At the r2SCAN level, orthorhombic AgPS (Pnma) shows a bulk modulus of 61 GPa.
At the r2SCAN level, Hf3PtC (Cmcm) shows a bulk modulus of 182 GPa.
According to r2SCAN, hexagonal Zr6NiBi2 (P-62m) has a bulk modulus of 112 GPa.
According to r2SCAN, hexagonal SrSb (P-62m) has a bulk modulus of 34 GPa.
According to r2SCAN, tetragonal LiHfGe2 (P4/nmm) has a bulk modulus of 87 GPa.
At the r2SCAN level, hexagonal Ti4C3S (P63/mmc) shows a bulk modulus of 219 GPa.
At the r2SCAN level, orthorhombic La3HgO (Imma) shows a bulk modulus of 69 GPa.
According to r2SCAN, Zr4GeTe3 (Pm-3m) has a bulk modulus of 98 GPa.
At the r2SCAN level, kesterite Cu2BeSnSe4 shows a bulk modulus of 68 GPa.
At the r2SCAN level, tetragonal MgPd6Tl (I4mm) shows a bulk modulus of 146 GPa.
According to r²SCAN+rVV10, monoclinic Tm13In2 (C2/m) has a bulk modulus of 50 GPa.
At the r²SCAN+rVV10 level, trigonal Mo2TeSe3 (P3m1) shows a bulk modulus of 48 GPa.
At the r2SCAN level, Li2HfO3 (C2/c) shows a bulk modulus of 115 GPa.
At the r2SCAN level, hexagonal Sc2Fe3Al (P63/mmc) shows a bulk modulus of 103 GPa.
According to r2SCAN, tetragonal BeZnSn2As4 (I-4) has a bulk modulus of 65 GPa.
According to r²SCAN+rVV10, monoclinic Ag2BeSiS4 (Pc) has a bulk modulus of 77 GPa.
According to r²SCAN+rVV10, perovskite LaWN3 has a bulk modulus of 193 GPa.
At the PBEsol level, orthorhombic Sr7In3O2 (Cmmm) shows a bulk modulus of 40 GPa.
According to r²SCAN+rVV10, defect chalcopyrite HgIn2Te4 (I-4) has a bulk modulus of 29 GPa. When HgIn2Te4 (defect stannite, I-42m) is measured, the bulk modulus is 29.9 GPa (single crystal, 77 K, ultrasonic).
According to r2SCAN, rhombohedral Ba8Sb10O27 (R3) has a bulk modulus of 69 GPa.
According to r²SCAN+rVV10, alpha-Si3N4 (P31c) has a bulk modulus of 241 GPa. When Si3N4 (P31c) is measured, the bulk modulus is 248 GPa (α, polycrystal).
According to r2SCAN, orthorhombic NdRu2B2 (Fddd) has a bulk modulus of 185 GPa.
At the r2SCAN level, trigonal Mg3Fe8Al (P3m1) shows a bulk modulus of 100 GPa.
According to r2SCAN, cubic Hf2Ir6B (Fm-3m) has a bulk modulus of 300 GPa.